Simulation summary

We ran r²SCAN+rVV10 on a surface Ti atom (bonded to 7 Si, and to Cl and 2 Si of the adsorbate; 0.1 Å above the adsorbate-free surface's top heavy atom) beside reacted Si2Cl6 (split into Cl2Si2 (on Si and Ti), 3 × Cl (on Ti) and Cl (on Si and Ti)) on pristine (001) facet of C54-type TiSi2 (coverage 0.64 per nm²) (remark: the thin slab distorts; the surface is metastable, as it has a lower form; other products may be lower) and found that its shortest Ti-Si bond distance is 2.62 angstrom, its maximum bond distance r_max(Ti–Si) is 2.91 angstrom, its length of the Ti-Cl bond to the adsorbed species is 2.47 angstrom, its closest Ti–Si contact distance to the adsorbate is 2.77 angstrom and its maximum bond length r_max(Ti–Si_ads) is 2.89 angstrom.